First-principles data

SrMg5Bi4 (P-3m1, no. 164) by r2SCAN + spin-orbit coupling (remark: The undoped crystal's own electrons and holes change the coefficient by 10 μV/K or more up to 10¹⁹ per cm³ at 300 K, up to 10²⁰ at 600 K and up to 10²⁰ at 900 K, and the second set's often at heavier doping and lower temperature too. Those values, of which some even have their sign reversed, hang on the gap, and on giving electrons and holes the same relaxation time. r2SCAN usually makes a gap too narrow. HSE06 gives these bands no gap) => a-axis electrical conductivity per relaxation time σ/τ of the undoped material at 300 K 0.43 ×10¹⁸ per Ω m s, a-axis electrical conductivity per relaxation time σ/τ of the undoped material at 600 K 2.8 ×10¹⁸ per Ω m s, a-axis electrical conductivity per relaxation time σ/τ of the undoped material at 900 K 6.6 ×10¹⁸ per Ω m s, conductivity-to-relaxation-time ratio (undoped, c direction, 300 K) 0.70 ×10¹⁸ per Ω m s, conductivity-to-relaxation-time ratio (undoped, c direction, 600 K) 2.5 ×10¹⁸ per Ω m s, conductivity-to-relaxation-time ratio (undoped, c direction, 900 K) 4.5 ×10¹⁸ per Ω m s
SrAg2SnSe4 (I222, no. 23) by HSE06 + spin-orbit coupling => conductivity-to-relaxation-time ratio (undoped, c direction, 300 K) 2.6e-06 ×10¹⁸ per Ω m s, conductivity-to-relaxation-time ratio (undoped, c direction, 600 K) 0.0030 ×10¹⁸ per Ω m s, conductivity-to-relaxation-time ratio (undoped, c direction, 900 K) 0.041 ×10¹⁸ per Ω m s